Within r2SCAN, a (100)-oriented VIrGe surface (space group F-43m) (top layer Ir, then VGe and, on the other side, top layer VGe, then Ir) is found to have an average surface energy of the two slab faces of 2.75 J/m² and a mean surface stress (fxx + fyy)/2 (tension positive) of 3.1 N/m.

a (110)-oriented Ca5Ga3 surface (space group I4/mcm) (top layer half a plane of Ga, then 2 Ca and, on the other side, top layer half a plane of Ga, then Ca4Ga2) was studied in r2SCAN, where its average surface energy of the two slab faces equals 0.81 J/m² and its mean surface stress (fxx + fyy)/2 (tension positive) equals -0.1 N/m.

a (111)-oriented GdIr2 surface (space group Fd-3m) (top layer Ir, then Gd and, on the other side, top layer Gd, then 3 Ir) was studied in r2SCAN, where its average surface energy of the two slab faces equals 2.10 J/m² and its mean surface stress (fxx + fyy)/2 (tension positive) equals 3.4 N/m.

Within r2SCAN, a (100)-oriented Sr6Mg2N surface (space group Fm-3m) (top layer Sr, then 2 Mg and, on the other side, top layer Sr4N, then Sr) is found to have an average surface energy of the two slab faces of 0.43 J/m² and a mean surface stress (fxx + fyy)/2 (tension positive) of 0.5 N/m.

Within r2SCAN, a (100)-oriented La5Pd2O12 surface (space group C2/m) (top layer LaPd2O4, then 4 O and, on the other side, top layer 4 O, then 2 La) is found to have an average surface energy of the two slab faces of 1.23 J/m² and a mean surface stress (fxx + fyy)/2 (tension positive) of 0.6 N/m.

The (101) surface of Sc4Mg3Ga (space group P4/mmm) (ending in Mg over Sc and Mg and, on the other side, ending in Sc over Mg) was studied in r2SCAN, where its average surface energy of the two slab faces equals 1.26 J/m² and its mean surface stress (fxx + fyy)/2 (tension positive) equals 1.3 N/m.

a (100)-oriented Zr6O11 surface (space group Pmm2) (top layer Zr3O6, then Zr3O5 and, on the other side, top layer Zr3O5, then Zr3O6) was studied in r2SCAN, where its average surface energy of the two slab faces equals 1.48 J/m² and its mean surface stress (fxx + fyy)/2 (tension positive) equals 2.2 N/m.

Within r2SCAN, the (10-10) surface of Y3Ir2PdSn3 (space group P-62m) (ending in Sn over Ir and, on the other side, ending in YPdSn over Sn) is found to have an average surface energy of the two slab faces of 1.32 J/m² and a mean surface stress (fxx + fyy)/2 (tension positive) of 1.4 N/m.

a (105)-oriented Cu2HgO4 surface (space group I4_1/amd) (top layer O, then HgO (out of HgO3), 2 Cu (out of 3 Cu) and HgO3 and, on the other side, top layer Cu (out of 3 Cu), then 2 O (out of HgO3) and Cu) was studied in r2SCAN, where its average surface energy of the two slab faces equals 0.72 J/m² and its mean surface stress (fxx + fyy)/2 (tension positive) equals -0.2 N/m.

Within r2SCAN, a (0001)-oriented Tb3Co11B4 surface (space group P6/mmm) (top layer 3 Co, then TbB2, 3 Co and TbB2 and, on the other side, top layer TbCo2, then 3 Co) is found to have an average surface energy of the two slab faces of 2.14 J/m² and a mean surface stress (fxx + fyy)/2 (tension positive) of 0.3 N/m.

Within r²SCAN+rVV10, a (101)-oriented YZrSb surface (space group I4/mmm) (top layer Sb, then Zr and, on the other side, top layer Y, then Zr) is found to have an average surface energy of the two slab faces of 1.56 J/m² and a mean surface stress (fxx + fyy)/2 (tension positive) of 1.5 N/m.

Within r2SCAN, the (111) surface of MgPdAgGa (space group F-43m) (ending in half a plane of Ag over Ga and, on the other side, ending in half a plane of Ag over Mg) is found to have an average surface energy of the two slab faces of 1.10 J/m² and a mean surface stress (fxx + fyy)/2 (tension positive) of 2.0 N/m.

a (310)-oriented Ti4P3 surface (space group I-43d) (top layer P, then Ti and, on the other side, top layer Ti, then TiP2) was studied in r2SCAN, where its average surface energy of the two slab faces equals 1.57 J/m² and its mean surface stress (fxx + fyy)/2 (tension positive) equals 1.9 N/m.

a (001)-oriented La3Ni2B2N3 surface (space group I4/mmm) (top layer LaN, then LaN and B and, on the other side, top layer LaN, then B) was studied in r2SCAN, where its average surface energy of the two slab faces equals 0.94 J/m² and its mean surface stress (fxx + fyy)/2 (tension positive) equals 3.2 N/m.

Within r2SCAN, a (011)-oriented Ta3MnRu4 surface (space group Pmmm) (top layer MnRu, then TaRu and, on the other side, top layer TaRu, then TaRu and TaRu) is found to have an average surface energy of the two slab faces of 2.72 J/m² and a mean surface stress (fxx + fyy)/2 (tension positive) of 2.4 N/m.

a (110)-oriented filled skutterudite LaRu4Sb12 surface (top layer half a plane of Sb, then Sb and, on the other side, top layer half a plane of Sb, then Ru2Sb2) was studied in r2SCAN, where its average surface energy of the two slab faces equals 1.07 J/m² and its mean surface stress (fxx + fyy)/2 (tension positive) equals 0.4 N/m.

a (001)-oriented FePd3 surface (space group I4/mmm) (top layer 2 Pd, then FePd and, on the other side, top layer FePd, then 2 Pd) was studied in r2SCAN, where its average surface energy of the two slab faces equals 1.81 J/m² and its mean surface stress (fxx + fyy)/2 (tension positive) equals 2.1 N/m.

Within r2SCAN, a (001)-oriented SrMgIn3 surface (space group I-4m2) (top layer Sr, then In and, on the other side, top layer In, then MgIn) is found to have an average surface energy of the two slab faces of 0.83 J/m² and a mean surface stress (fxx + fyy)/2 (tension positive) of 0.3 N/m.

The (001) surface of Pr3SbO7 (space group Cmcm) (ending in Pr2O3 over 2 O and, on the other side, ending in 2 O over PrSb) was studied in r2SCAN, where its average surface energy of the two slab faces equals 1.29 J/m², its occupied surface-state level above the bulk VBM equals 0.43 eV, its offset of the empty surface band minimum below the bulk CBM equals 0.25 eV and its mean surface stress (fxx + fyy)/2 (tension positive) equals 0.2 N/m.

Within r2SCAN, a (112)-oriented LaZn2GaAl surface (space group Imm2) (top layer Zn, then LaZnAl and, on the other side, top layer Ga, then LaZnAl) is found to have an average surface energy of the two slab faces of 1.16 J/m² and a mean surface stress (fxx + fyy)/2 (tension positive) of 1.1 N/m.

a (100)-oriented ordered Cd0.25Zn0.75Se surface (space group Amm2) (top layer CdZnSe2, then Zn2Se2 and, on the other side, top layer Zn2Se2, then CdZnSe2) was studied in r²SCAN+rVV10, where its average surface energy of the two slab faces equals 0.50 J/m² and its mean surface stress (fxx + fyy)/2 (tension positive) equals 0.4 N/m.

The (311) surface of TiV2O4 (space group Fd-3m) (ending in 4 O over Ti, 3 V, Ti, 4 O and V and, on the other side, ending in V over 4 O) was studied in r²SCAN+U, where its average surface energy of the two slab faces equals 1.61 J/m², its occupied surface-state level above the bulk VBM equals 0.13 eV, its offset of the empty surface band minimum below the bulk CBM equals 0.59 eV and its mean surface stress (fxx + fyy)/2 (tension positive) equals 0.2 N/m.

The (001) surface of SrMg11Ag (space group C2/m) (ending in SrMg2 over 2 Mg and, on the other side, ending in 2 Mg over 2 Mg and MgAg) was studied in r2SCAN, where its average surface energy of the two slab faces equals 0.78 J/m² and its mean surface stress (fxx + fyy)/2 (tension positive) equals 0.6 N/m.

Within r2SCAN, the (0001) surface of Ba6Pd2Ag (space group P-31m) (ending in Ag over 3 Ba and, on the other side, ending in 3 Ba over 2 Pd) is found to have an average surface energy of the two slab faces of 0.35 J/m² and a mean surface stress (fxx + fyy)/2 (tension positive) of 0.0 N/m.

a (001)-oriented YNi2Ge2 surface (space group I4/mmm) (top layer Ge, then 2 Ni and, on the other side, top layer Y, then Ge) was studied in r2SCAN, where its average surface energy of the two slab faces equals 1.51 J/m² and its mean surface stress (fxx + fyy)/2 (tension positive) equals 0.3 N/m.

The (110) surface of Gd2V2O7 (space group Fd-3m) (ending in GdVO3 over 2 O and, on the other side, ending in 2 O over GdV) was studied in r2SCAN, where its average surface energy of the two slab faces equals 1.04 J/m² and its mean surface stress (fxx + fyy)/2 (tension positive) equals 1.3 N/m.

The (01-12) surface of Ba2SrWO6 (space group R-3) (ending in O over 2 Ba and, on the other side, ending in 2 O over SrW) was studied in r2SCAN, where its average surface energy of the two slab faces equals 0.88 J/m², its occupied surface-state level above the bulk VBM equals 0.54 eV and its mean surface stress (fxx + fyy)/2 (tension positive) equals 1.1 N/m.

Within r2SCAN, a (101)-oriented LaScSi surface (space group I4/mmm) (top layer La, then Sc and, on the other side, top layer Si, then Sc) is found to have an average surface energy of the two slab faces of 1.32 J/m² and a mean surface stress (fxx + fyy)/2 (tension positive) of 1.2 N/m.

Within r²SCAN+rVV10, a (0001)-oriented HgGa4As4Se surface (space group R3m) (top layer half a plane of Hg, then As and, on the other side, top layer half a plane of Hg, then Se) is found to have an average surface energy of the two slab faces of 0.81 J/m² and a mean surface stress (fxx + fyy)/2 (tension positive) of 0.9 N/m.

a (021)-oriented ordered In0.125Al0.875N surface (space group Cm) (top layer Al4N3, then N and, on the other side, top layer InAl3N4, then N) was studied in r2SCAN, where its average surface energy of the two slab faces equals 2.13 J/m², its occupied surface-state level above the bulk VBM equals 0.59 eV, its offset of the empty surface band minimum below the bulk CBM equals 1.39 eV and its mean surface stress (fxx + fyy)/2 (tension positive) equals -1.4 N/m.

The (001) surface of Fe2MnAl (space group I4mm) (ending in MnAl over 2 Fe and, on the other side, ending in 2 Fe over MnAl) was studied in r2SCAN, where its average surface energy of the two slab faces equals 2.26 J/m² and its mean surface stress (fxx + fyy)/2 (tension positive) equals 0.5 N/m.

a (100)-oriented Mg3NF3 surface (space group Pm-3m) (top layer MgF2, then Mg2NF and, on the other side, top layer Mg2NF, then MgF2) was studied in r2SCAN, where its average surface energy of the two slab faces equals 0.90 J/m², its occupied surface-state level above the bulk VBM equals 0.35 eV, its offset of the empty surface band minimum below the bulk CBM equals 0.82 eV and its mean surface stress (fxx + fyy)/2 (tension positive) equals 2.4 N/m.